formula	system	functional	remark	result
bond scission of adsorbed CH3CHCHCH2 that gives CH2CHCHCH2* and H* on rhodium (100)	-	harmonic transition-state theory on RPBE//rev-vdW-DF2	-	log10(kf/s⁻¹) at 200 °C 8.5; log10(kf/s⁻¹) at 300 °C 9.1; log10(kf/s⁻¹) at 400 °C 9.6; log10 kb (s⁻¹ per site, unit coverages) at 300 °C 6.6
(CH3)2NNH2* → N(CH3)2* + NH2* on Mo(110) precovered with 10.7 O atoms/nm²	slab cell with a surface area of 1.12 nm²	harmonic transition-state theory on RPBE//rev-vdW-DF2	the layer rearranges into a higher form than its reference, and a lower one may exist; the layer has a lower arrangement that the search missed	log10(kf/s⁻¹) at 200 °C 5.8; log10(kf/s⁻¹) at 300 °C 7.2; log10(kf/s⁻¹) at 400 °C 8.2
the reaction NiCl2* + H* → NiCl* + HCl* on Si-terminated NiSi2(111) precovered with 7.8 H per nm²	1.15 nm² cell	harmonic transition-state theory on r2SCAN+rVV10//rev-vdW-DF2	the same calculation in rev-vdW-DF2 missed its lab check on clean surfaces' barriers; the layer rearranges into a higher form than its reference, and a lower one may exist; it may split as it lands	log10(kf/s⁻¹) at 200 °C, per site at unit coverages 2.9; log10(kf/s⁻¹) at 300 °C, per site at unit coverages 4.7; log10(kf/s⁻¹) at 400 °C, per site at unit coverages 6.0
reaction Ni(EtCp)2* → Ni(cyclo[C(CHCH3)CHCHCHCH])(EtCp)* + H* on Al/Ni-terminated NiAl(110) precovered with 4.9 C2H5 per nm²	slab cell with a surface area of 1.64 nm²	harmonic transition-state theory on r2SCAN+rVV10//rev-vdW-DF2	the same calculation in rev-vdW-DF2 missed its lab check on clean surfaces' barriers; may be too fast, as any rise to the separated fragments isn't counted	log10(kf/s⁻¹) at 200 °C 2.7; log10(kf/s⁻¹) at 300 °C 4.5; log10(kf/s⁻¹) at 400 °C 5.8; log10 of the reactive uptake coefficient at 300 °C, excluding site blocking by the layer -8.1
the reaction AlH3(N(CH3)3)* → AlH2(N(CH3)3)* + H* on Ru(0001) precovered with 1.3 hfac per nm²	1.59 nm² cell, hfac: hexafluoroacetylacetonate	harmonic transition-state theory on RPBE//rev-vdW-DF2	it may split as it lands; may be too fast, as any rise to the separated fragments isn't counted	log10(kf/s⁻¹) at 200 °C 12.6; log10(kf/s⁻¹) at 300 °C 12.8; log10(kf/s⁻¹) at 400 °C 12.9
the reaction Si2Cl6* → 2 SiCl3* on Si-terminated CoSi2(111) precovered with 5.4 CH2CHCH2 per nm²	1.12 nm² cell	harmonic transition-state theory on r2SCAN+rVV10//rev-vdW-DF2	the same calculation in rev-vdW-DF2 missed its lab check on clean surfaces' barriers; the surface itself rearranges; no saddle, and the path may rise further; may be too fast, as any rise to the separated fragments isn't counted	log10(kf/s⁻¹) at 200 °C -13.9; log10(kf/s⁻¹) at 300 °C -8.9; log10(kf/s⁻¹) at 400 °C -5.4; log10 of the reactive uptake coefficient at 300 °C, excluding site blocking by the layer -20.9
HCOOH* dissociation to COOH* and H* on Ir(111) with 1.9 preadsorbed methylcyclopentadienyl groups per nm²	slab cell with a surface area of 1.61 nm²	harmonic transition-state theory on optB88-vdW//rev-vdW-DF2	the same calculation in rev-vdW-DF2 missed its lab check on clean surfaces' barriers	log10(kf/s⁻¹) at 200 °C 7.5; log10(kf/s⁻¹) at 300 °C 8.2; log10(kf/s⁻¹) at 400 °C 8.7; log10 kb (s⁻¹ per site, unit coverages) at 300 °C 1.8
reaction Hf(NH3)CpCl3* → Hf(NH2)CpCl3* + H* on Hf/N-terminated HfN(100)	-	harmonic transition-state theory on r2SCAN+rVV10//rev-vdW-DF2	the same calculation in rev-vdW-DF2 missed its lab check on barriers; an adsorbate's ring lies on the surface, and has nearly left its metal; the barrier may be far too high, as the path may not begin at the reactant's lowest pose	log10(kf/s⁻¹) at 200 °C -8.9; log10(kf/s⁻¹) at 300 °C -5.2; log10(kf/s⁻¹) at 400 °C -2.6
the reaction MoF5* + SiH3* → MoF4* + SiH3F* on Mo/Si-terminated tetragonal MoSi2(110)	-	harmonic transition-state theory on RPBE//rev-vdW-DF2	a lower path, on which other bonds change too, may exist	log10(kf/s⁻¹) at 200 °C, per site at unit coverages 2.1; log10(kf/s⁻¹) at 300 °C, per site at unit coverages 3.9; log10(kf/s⁻¹) at 400 °C, per site at unit coverages 5.2; log10 kb (s⁻¹ per site, unit coverages) at 300 °C -5.3
reaction Cu(iPr-amd)* → Cu* + iPr-amd* on Al-terminated θ-CuAl2(001) precovered with 2.7 CH3CH(CH2)CH3 per nm²	1.83 nm² cell, iPr-amd: N,N'-diisopropylacetamidinate	harmonic transition-state theory on r2SCAN+rVV10//rev-vdW-DF2	the same calculation in rev-vdW-DF2 missed its lab check on clean surfaces' barriers; the surface itself rearranges; the layer rearranges into a lower form than its reference; counts from the reactant's rearranged layer; the search may have missed a lower arrangement of the layer; may be too fast, as any rise to the separated fragments isn't counted	log10(kf/s⁻¹) at 200 °C 3.2; log10(kf/s⁻¹) at 300 °C 4.8; log10(kf/s⁻¹) at 400 °C 5.9
CHCHCCHCH* → CHCHCCHC* + H* step on a η2-CuAl(001) slab with Al/Cu termination, Miller indices referred to axes b < c < a	-	harmonic transition-state theory on r2SCAN+rVV10//rev-vdW-DF2	the same calculation in rev-vdW-DF2 missed its lab check on barriers	log10(kf/s⁻¹) at 200 °C -6.9; log10(kf/s⁻¹) at 300 °C -3.3; log10(kf/s⁻¹) at 400 °C -0.8; log10 kb (s⁻¹ per site, unit coverages) at 300 °C 5.1
reaction HfCp2Cl2* + H* → HfCp2Cl* + HCl* on Si-terminated HfSi(210) (axes b < c < a)	-	harmonic transition-state theory on optB88-vdW//rev-vdW-DF2	the same calculation in rev-vdW-DF2 missed its lab check on barriers; freeing the products takes more than this barrier; no saddle, and the path may rise further; a reactant or product has no intact minimum	log10(kf/s⁻¹) at 200 °C, per site at unit coverages -4.1; log10(kf/s⁻¹) at 300 °C, per site at unit coverages -1.0; log10(kf/s⁻¹) at 400 °C, per site at unit coverages 1.2